[HSE06 ΔSCF on r²SCAN+rVV10 geometries] hydroxylated α-Al₂O₃(0001) (15.3 bridging OH/nm²), Al atom (in C4H10AlO; bonded to O and C, and to 2 O of the surface) of the adsorbed product of the step O-AlEt2* + H2O2 → O-AlEt(OEt)* + H2O (earlier: AlEt3 monomer binds at O-H and loses Et as C2H6), coverage 0.73 per nm² (remark: its lab check passed, but had no case like this; the product may have lower forms): Al 2p3/2 core-level shift with respect to the substrate line = -0.08 eV